Computed values

Ni2Si on top of SiGe(110) by r²SCAN -> interface energy 1.22 J/m²
MoSi2 on Si(111), with segregated S by r²SCAN -> interface energy 1.44 J/m²
Zr2Ga on top of Si(111) by r²SCAN -> interface energy -0.11 J/m²
PdZn on top of ZnO(0001) by r²SCAN -> interface energy 1.17 J/m²
Mg2Y on AlN(0001) by r²SCAN -> interface energy 0.77 J/m²
Eu on top of BeTe(110) by r²SCAN -> interface energy -3.26 J/m²
MgGa2 on top of β-Ga2O3(-201) by r²SCAN -> interface energy -0.88 J/m²
Au2Bi on top of Si(110) by r²SCAN -> interface energy 0.46 J/m²